First-principles data

| Crystal | Symmetry | System | Method | Remark | Result |
|---|---|---|---|---|---|
| MgLi7 | P-6m2, No. 187 | +1.6% isotropic strain within the (0001) plane | MACE-MPA-0 (machine-learned potential) | - | strain energy per atom 1.067 meV per atom; mean biaxial stress (tension positive) 0.529 GPa |
| WVTiGe6 | P2, No. 3 | -2.4% strain applied along the [010] axis | r²SCAN | - | density of states within about 0.2 eV of the Fermi energy 0.428 states/eV per atom |
| HgCd5S6 | P3m1, No. 156 | - | r2SCAN+SOC | - | V/N 25.4 Å^3/atom |
| GeBi2Te4 | - | sheet | PBE | - | calculated minimum direct band gap 0.712 eV |
| SnSi3Ge4 | Pm | - | PBE | - | configurational energy relative to the ordered Cm structure containing 42% unlike pairs -6.141 meV per atom |
| TiPbBi2O6 | Pmm2, No. 25 | - | SCAN | - | electron effective mass 0.57 m_0 |
| MgZnNBr | R3m | at 1.5 GPa | r2SCAN+D3(BJ) | - | electron effective mass 0.19 m_0 |
| Sn13Si3 | P3m1 | - | MACE-MPA-0 (machine-learned potential) | - | ΔEf 0.09 eV per atom |
| Mn3InC | Pm-3m | - | PBEsol | - | ΔEf -0.05 eV per atom |
| Zn5Cd2S6Se | R3m, No. 160 | - | Stillinger-Weber (force field) | - | V/N 21.5 Å^3/atom |
| InAlO3 | R3c | - | MACE-MPA-0 (machine-learned potential) | without LO-TO splitting | top zone-centre optical mode 650 1/cm |
| alpha-Ti | P63/mmc | +5.4% shear strain between [0001] and [1-100] | MEAM (force field) | without LO-TO splitting | top zone-centre optical mode 262 1/cm |
| Cu4NbTi | Amm2, No. 38 | +1% isotropic strain within the (001) plane | r²SCAN | - | density of states within about 0.2 eV of the Fermi energy 0.541 states/eV per atom; strain energy per atom 1.399 meV per atom; mean biaxial stress (tension positive) 1.899 GPa |
| AlY2InN4 | P3m1, No. 156 | +0.5% isotropic strain within the (0001) plane | PBEsol | - | εzz (z normal to the (0001) plane) -0.685 % |
| MoTaW2P4 | P-6m2, No. 187 | - | PBE | - | density of states within about 0.4 eV of the Fermi energy 0.404 states/eV per atom |
| BST50 | Amm2, No. 38 | -3% isotropic strain within the (001) plane | rigid-ion Morse (force field) | doubtful: it relaxed to a cell whose proportions differ from the given one's by over 8% | strain energy per atom 17.45 meV per atom; mean biaxial stress (tension positive) -7.850 GPa |
| Hg4RbAs3 | P4/mmm, No. 123 | keeping the CsHg4As3 lattice | PBE+D3(BJ) | - | density of states within about 0.2 eV of the Fermi energy 0.374 states/eV per atom |
| cubic lithium bismuthide | Fm-3m, No. 225 | - | revPBE+D3(BJ) | without LO-TO splitting | top zone-centre optical mode 381 1/cm |
| NbZrCN | P4/mmm | at 16 GPa | r²SCAN | - | Fermi-level density of states 0.318 states/eV per atom; average Fermi velocity 8.583 10⁵ m/s |
| Ge4S2SeTe | C2/m, No. 12 | - | PBEsol | - | V/N 21.2 Å^3/atom |
| GeSi2O6 | C222, No. 21 | - | HSE06 | - | calculated bandgap energy 6.35 eV |
| SnC7 | P-43m, No. 215 | - | r²SCAN | - | G_VRH 202.5 GPa; Young's modulus (Voigt–Reuss–Hill average) 488.5 GPa; C11 526.5 GPa; C12 152.4 GPa; C44 213.5 GPa |
| K3PCl6 | Fm-3m | - | PBEsol | - | hole effective mass (harmonic mean over directions) 1.355 m_0 |
| Sn2PdIn5 | Pmm2, No. 25 | - | AM05 | doubtful: it includes the strain energy of another functional's geometry | ΔEf -0.04 eV per atom |